Cu2InBS4 (space group #82) by HSE06 with spin-orbit coupling where it matters, averaged at 300 K, over all directions → ⟨m_h*⟩ (HSE06) 1.26 m₀
Ag4CdGe2S7 (space group #9) by HSE06 with spin-orbit coupling where it matters, averaged at 300 K, over all directions → ⟨m_h*⟩ (HSE06) 1.59 m₀
Zn3BeSe4 (space group I-42m) by HSE06 with spin-orbit coupling where it matters, averaged at 300 K, over all directions → ⟨m_h*⟩ (HSE06) 0.67 m₀
ordered In0.5Al0.5P (space group #122) by HSE06 with spin-orbit coupling where it matters, averaged at 300 K, over all directions → ⟨m_h*⟩ (HSE06) 0.66 m₀
MgMoN2 (space group #194) by HSE06 with spin-orbit coupling where it matters, averaged at 300 K, over all directions → ⟨m_h*⟩ (HSE06) 0.43 m₀
BeTe (space group F-43m) by HSE06 with spin-orbit coupling where it matters, averaged at 300 K, over all directions → ⟨m_h*⟩ (HSE06) 0.38 m₀
ordered CuIn0.5Al0.5S2 (space group #82) by HSE06 with spin-orbit coupling where it matters, averaged at 300 K, over all directions → ⟨m_h*⟩ (HSE06) 1.42 m₀
BaTe2 (barium ditelluride) (space group #140) by HSE06 with spin-orbit coupling where it matters, averaged at 300 K, over all directions → ⟨m_h*⟩ (HSE06) 0.40 m₀
Ag2GeS3 (space group #36) by HSE06 with spin-orbit coupling where it matters, averaged at 300 K, over all directions → ⟨m_h*⟩ (HSE06) 1.16 m₀
Mg2ZnAs2 (space group #156) by HSE06 with spin-orbit coupling where it matters, averaged at 300 K, over all directions → ⟨m_h*⟩ (HSE06) 0.44 m₀
ordered CuAlTe0.5S1.5 (space group #5) by HSE06 with spin-orbit coupling where it matters, averaged at 300 K, over all directions → ⟨m_h*⟩ (HSE06) 0.93 m₀
ordered AgIn0.5Ga0.5TeSe (space group #5) by HSE06 with spin-orbit coupling where it matters, averaged at 300 K, over all directions → ⟨m_h*⟩ (HSE06) 0.60 m₀
wurtzite-derived beryllium silicon nitride by HSE06 with spin-orbit coupling where it matters, averaged at 300 K, over all directions → ⟨m_h*⟩ (HSE06) 1.55 m₀
Sn2Sb2Te5 (space group #164) by HSE06 with spin-orbit coupling where it matters, averaged at 300 K, over all directions → ⟨m_h*⟩ (HSE06) 0.31 m₀
CuGa2AsTe2 (space group #119) by HSE06 with spin-orbit coupling where it matters, averaged at 300 K, over all directions → ⟨m_h*⟩ (HSE06) 0.36 m₀
MgGa2SiN4 (space group #31), carriers: holes by HSE06 with spin-orbit coupling where it matters, averaged at 300 K, over all directions → ⟨m_h*⟩ (HSE06) 1.11 m₀
AgSbSe (space group Pnma) by HSE06 with spin-orbit coupling where it matters, averaged at 300 K, over all directions → ⟨m_h*⟩ (HSE06) 0.35 m₀
Th3AsN3 (space group #148) by HSE06 with spin-orbit coupling where it matters, averaged at 300 K, over all directions → ⟨m_h*⟩ (HSE06) 1.97 m₀
CuGa3As2Te2 (space group #115) by HSE06 with spin-orbit coupling where it matters, averaged at 300 K, over all directions → ⟨m_h*⟩ (HSE06) 0.35 m₀
Ge5Te6 (space group #163), carriers: holes by HSE06 with spin-orbit coupling where it matters, averaged at 300 K, over all directions → ⟨m_h*⟩ (HSE06) 0.54 m₀
BiCuOSe (bismuth copper selenium oxide) (space group #129) by HSE06 with spin-orbit coupling where it matters, averaged at 300 K, over all directions → ⟨m_h*⟩ (HSE06) 0.77 m₀; vs experimental value: hole mass = 0.8 m_e (polycrystal, 298 K, density-of-states, undoped, single parabolic band analysis with acoustic phonon scattering, Seebeck and carrier concentration)
CdBeS2 (space group #33), carriers: holes by HSE06 with spin-orbit coupling where it matters, averaged at 300 K, over all directions → ⟨m_h*⟩ (HSE06) 1.02 m₀
CdAl4As4Se (space group #160) by HSE06 with spin-orbit coupling where it matters, averaged at 300 K, over all directions → ⟨m_h*⟩ (HSE06) 0.64 m₀
OsSbS (space group #14) by HSE06 with spin-orbit coupling where it matters, averaged at 300 K, over all directions → ⟨m_h*⟩ (HSE06) 1.23 m₀